Computed values

Within DFT (r2SCAN), a neutral Sc-on-Al antisite defect (Sc<sub>Al</sub>) (site 1 of 2) in trigonal Al<sub>2</sub>In<sub>3</sub>N<sub>8</sub>Sc<sub>3</sub> (#156) (32-atom cell) is found to have a mean outward shift of the defect site's first shell of neighbours of 0.148 Å and a largest shift of a host atom of 0.157 Å.
Within HSE12s, the (100) surface of Pb3S2Se (P21/m) (14.6 Å film) is found to have an electron affinity of 3.9 eV.